Formula, Symmetry, Case, Functional, Remark, Additional thermal resistivity at 300 K [m K/kW]
β-Si3N4, P63/m, "P on Si's site, charge -3, P relaxed off the site, like an interstitial beside a vacancy, no free-carrier scattering, 1e20 defects/cm³, averaged over directions", PBEsol (partly with r2SCAN force constants) + T-matrix and Boltzmann transport, the same calculation in r2SCAN missed its lab check on dopants that give free carriers; the defect's scattering is probably a little low; may not be converged in the phonon mesh; this method makes the pure crystal's conductivity far too high, 8.7